DFT results

Crystal; Symmetry; Method; Heat of formation [eV atom⁻¹]
Rh6NdSb4; P-6m2, hexagonal; r2SCAN; -0.64